DFT results

Calculations on the CsCl-type CaPd (110) surface (slab thickness = 12.3 Å) with DFT-HSE06 (remark: doubtful) yield an electronic density of states near the Fermi level (within about 0.2 eV) of 0.327 states/eV per atom. With BLYP, we obtain for YTaN2 [R-3m] an electronic density of states near the Fermi level (within about 0.2 eV) of 0.342 states/eV per atom and a mean Fermi velocity ⟨vF⟩ of 6.164 10⁵ m/s. With WC, we obtain for a (100) film of Au4Cu5Zn (about 13 Å thick (on the ordered crystal's own axes), with Hg for the outermost Au) (remark: doubtful) an electronic density of states near the Fermi level (within about 0.2 eV) of 0.252 states/eV per atom. With DFT (LDA), we obtain for the (010) surface of TiBi2 [Fddd] (7.6 Å film) an electronic density of states near the Fermi level (within about 0.2 eV) of 0.792 states/eV per atom. Calculations on the (110) surface of PtPdCu2 [Fm-3m] (4.2 Å film) with HISS+SOC yield an electronic density of states near the Fermi level (within about 0.2 eV) of 0.367 states/eV per atom. With rMS-RPBEl, we obtain for the (110) surface of Rh3PtAl4 [P4/mmm] (10.4 Å film) an electronic density of states near the Fermi level (within about 0.2 eV) of 0.380 states/eV per atom. Calculations on the SrY4In5 (110) surface [P4/mmm] (slab thickness = 10.6 Å) with HSE12s yield an electronic density of states near the Fermi level (within about 0.2 eV) of 0.543 states/eV per atom. Calculations on Mn2Zr2CGe2 [I4/mmm] with HSE03 yield an electronic density of states near the Fermi level (within about 0.2 eV) of 0.339 states/eV per atom, a near-EF spin polarization of -37.47 % and a highest spin magnetic moment among all atomic sites of 3.439 Bohr magnetons.